DFT (r2SCAN) predicts that neutral Pd(Zr) in zirconium palladium arsenide (ZrPdAs) (P31m, trigonal) (27-atom supercell) has a mean outward shift of the defect site's first shell of neighbours of 0.010 Å and a largest shift of a host atom of 0.072 Å. MS-PBEl predicts that the (100) surface of In3GaP4 (I-42m) (14.4 Å film) has an ionization potential of 5.37 eV. hybrid DFT (HSE06) predicts that the Pd-Ni-In compound Pd₂NiIn₃ (P4/mmm, tetragonal) has a volume of 16.7 Å³/atom. hybrid DFT (HSE06) gives a (11-20) surface slab of sodium actinium telluride (NaAcTe₂) (~9 Å thick ({110} of the parent cubic lattice), outermost Ac replaced by La) an ionization potential of 5.12 eV. DFT (r2SCAN) predicts that CsRbCuAuCl₆ (I-4m2, tetragonal) (remark: doubtful: two programs disagree under PBEsol) has a reflectance at 589 nm of 11.66 % and an extinction coefficient at 589 nm of 0.738. PET-OMat-S (machine-learned potential) predicts that a (110) slab of La-Y-Pt compound LaYPt₂ (Amm2, orthorhombic) (10.2 Å slab) has a surface energy of 0.79 J/m2. PET-MAD-S 1.6 (machine-learned potential) predicts that the Pd-Cu-Sn compound Pd₄CuSn (C2/m, monoclinic) has a lowest optical phonon at the zone centre (negative if imaginary) of 79.13 cm⁻¹. DFT (r2SCAN) predicts that the Mn-Fe-Co compound Mn₂Fe₃Co₂ (C2/m, monoclinic) has a shortest distance between two atoms of 2.408 Å. hybrid DFT (HSE06) gives neutral Se(Co) (4-fold site) in cobalt selenide (Co₅Se₈) (I-4m2, tetragonal) (Se-rich environment, 26 atoms per supercell) (remark: doubtful: it includes the strain energy of another functional's geometry) a formation energy of 0.46 eV. DFT (PBEsol) predicts that In₃PAs₂ (Imm2, orthorhombic) has a shear modulus (Hill average) of 28.19 GPa, a Young's modulus (Hill average) of 72.94 GPa, a Poisson's ratio (Hill average) of 0.294, a Vickers hardness (empirical estimate) of 4.256 GPa, a longitudinal speed of sound in a polycrystal of 4.255 km/s and a transverse speed of sound in a polycrystal of 2.299 km/s. DFT (PBEsol) predicts that P(N) in anti-ReO3-type Na₃N (substitution level 1/8) has a substitution energy of -1.33 eV. DFT (PBEsol) predicts that a neutral Co vacancy (next to 4 Co, 4 Ni and 4 Ru) in RuCo4Ni2 (I4mm) (35-atom cell, from the pure elements) has a formation energy of 1.90 eV. GW (G0W0@r2SCAN) gives Ba₃SeTe₂ (P-3m1, trigonal) a theoretical band gap of 2.88 eV. rVV10 gives a sheet of ZrTe2 (R-3m) (2 layers) (remark: doubtful) a work function of 5.01 eV. DFT (r2SCAN) predicts that Zn(Co) (next to 6 Co, 3 Fe and 3 Ni) in Fe-Co-Ni compound Fe₃Co₃Ni₄ (P3m1, trigonal) (Zn doping level: 11.1%) has a lattice constant a of 2.491 Å, a lattice constant c of 20.53 Å, a mean distance from the doped site to its 12 nearest neighbours of 2.517 Å and a change in volume per atom of 0.863 %. DFT (r2SCAN) predicts that Sb(Se) in a sheet of zirconium vanadium selenide (Zr₂VSe₆) (substitution level 1/24) (remark: doubtful: it includes the strain energy of another functional's geometry) has a substitution energy of 1.72 eV.